When titanium aluminum carbide (TiAl3C3) in P6_3/mmc (+1% biaxial strain parallel to (0001)) is calculated with GGA-PBE, the a is 3.343 angstrom, the cell length c is 16.25 angstrom, the density ρ is 3.481 g/cm^3, the average nearest-neighbor distance ⟨dNN⟩ is 2.051 angstrom, the shortest Al–X distance (X in the first shell) is 1.930 angstrom and the longest Al–X distance (X = first-shell neighbor) is 2.048 angstrom.
When GeSb2Te4 (GST-124) in I-4m2 (external pressure of 1 GPa) is calculated with GGA-PBE, the a is 6.061 angstrom, the cell length c is 11.97 angstrom, the density ρ is 6.243 g/cm^3, the average nearest-neighbor distance ⟨dNN⟩ is 2.993 angstrom, the shortest Sb–X distance (X in the first shell) is 3.031 angstrom and the longest Sb–X distance (X = first-shell neighbor) is 3.057 angstrom. Measurements on GeSb2Te4 (stable, layered, R-3m) at ambient pressure find a density of 6.467 g/cm³ (calculated from lattice parameters).
We ran GGA-PBE on B2 CuY and found that its a is 3.474 angstrom, its density ρ is 6.039 g/cm^3 and its average nearest-neighbor distance ⟨dNN⟩ is 3.008 angstrom. In the lab, it shows a = 3.477 Å (CsCl type).
When Ge2NbO8Zr in P-4m2 (external pressure of 3 GPa) is calculated with GGA-PBEsol, the a is 3.445 angstrom, the cell length c is 10.44 angstrom, the density ρ is 6.130 g/cm^3, the average nearest-neighbor distance ⟨dNN⟩ is 1.942 angstrom, the shortest O–X distance (X in the first shell) is 1.898 angstrom and the longest O–X distance (X = first-shell neighbor) is 1.994 angstrom.
We ran GGA-PBEsol on a sheet of SnO and found that its a is 3.782 angstrom, its average nearest-neighbor distance ⟨dNN⟩ is 2.228 angstrom and its separation of the outermost nuclei along the surface normal is 2.355 angstrom.
We ran GGA-PBE on hafnium zirconium niobium nitride (HfZrNbN3) in P3m1 and found that its a is 3.204 angstrom, its cell length c is 7.805 angstrom, its density ρ is 9.681 g/cm^3, its average nearest-neighbor distance ⟨dNN⟩ is 2.241 angstrom, its shortest N–X distance (X in the first shell) is 2.230 angstrom and its longest N–X distance (X = first-shell neighbor) is 2.319 angstrom.
When vanadium tin sulfide (VSnS4) in P3m1 (alternating spin-up and spin-down (0001) planes) is calculated with PBE+D3(BJ), the a is 3.472 angstrom, the cell length c is 11.41 angstrom, the density ρ is 4.155 g/cm^3 and the average nearest-neighbor distance ⟨dNN⟩ is 2.469 angstrom.
When Ti3Ni12Ga intermetallic in P-6m2 is calculated with GGA-PBE, the a is 5.085 angstrom and the cell length c is 8.286 angstrom.
When MnFe4 intermetallic in I4/mmm (-2% biaxial strain parallel to (001)) is calculated with GGA-PBE (remark: doubtful), the a is 2.397 angstrom, the cell length c is 18.14 angstrom, the density ρ is 8.867 g/cm^3, the average nearest-neighbor distance ⟨dNN⟩ is 2.393 angstrom, the shortest Mn–X distance (X in the first shell) is 2.397 angstrom and the longest Mn–X distance (X = first-shell neighbor) is 2.493 angstrom.
When titanium molybdenum niobium sulfide (TiMo2NbS8) in P3m1 (-1% axial strain in the [1-100] direction) is calculated with PBE+D3(BJ), the a is 3.199 angstrom, the cell length c is 23.83 angstrom, the density ρ is 4.602 g/cm^3, the average nearest-neighbor distance ⟨dNN⟩ is 2.412 angstrom, the shortest Ti–X distance (X in the first shell) is 2.394 angstrom and the longest Ti–X distance (X = first-shell neighbor) is 2.407 angstrom.
When GeSi in P3m1 (external pressure of 1 GPa) is calculated with GGA-PBEsol, the a is 3.898 angstrom, the cell length c is 12.87 angstrom, the density ρ is 3.949 g/cm^3, the average nearest-neighbor distance ⟨dNN⟩ is 2.382 angstrom, the shortest Ge–X distance (X in the first shell) is 2.391 angstrom and the longest Ge–X distance (X = first-shell neighbor) is 2.453 angstrom.
When AgH8Li2N4Na in C2 is calculated with GGA-PBEsol, the a is 7.739 angstrom, the unit-cell edge length b is 10.19 angstrom, the cell length c is 5.363 angstrom, the density ρ is 2.258 g/cm^3, the average nearest-neighbor distance ⟨dNN⟩ is 1.308 angstrom and the ∠(a, c) of the conventional cell is 133.4 degrees.